DFT results

Compound; System; Theory; Remark; out-of-plane polar offset Δz(cation–anion) at cation plane 2 [angstrom]; out-of-plane polar offset Δz(cation–anion) at cation plane 3 [angstrom]; out-of-plane polar offset Δz(cation–anion) at cation plane 4 [angstrom]; out-of-plane polar offset Δz(cation–anion) at cation plane 5 [angstrom]; out-of-plane polar offset Δz(cation–anion) at cation plane 6 [angstrom]; out-of-plane polar offset Δz(cation–anion) at cation plane 7 [angstrom]
short-circuited TaN(111)/Hf₀.₅Zr₀.₅O₂(001)/TaN(111) capacitor with a polar Pca2_1 film and Ta-terminated electrodes; 8 cation planes thick, ordered alloy, rock-salt TaN strained to fit the film, abrupt single-domain model, polarization counted from cubic fluorite, with 1 O added for each outermost cation at its top interface, polarized toward the top interface, planes counted from the interface that the polarization points away from; r2SCAN+rVV10; "not checked against measurements; an electrode reconstructed"; 0.26; 0.27; 0.27; 0.27; 0.27; 0.27